DFT results

According to r²SCAN, GdFe3B2 (P6/mmm) has a total magnetic moment per atom of 0.4 Bohr magnetons per atom.

At the r²SCAN+rVV10 level, AgVCl4 (Fdd2) shows a total magnetic moment per atom of 0.0 Bohr magnetons per atom.

At the r²SCAN+rVV10 level, uranium trioxide (#65) shows a total magnetic moment per atom of 0.0 Bohr magnetons per atom.

At the r²SCAN level, C₂Sb₂Ti₃V (#156) shows a total magnetic moment per atom of 0.0 Bohr magnetons per atom.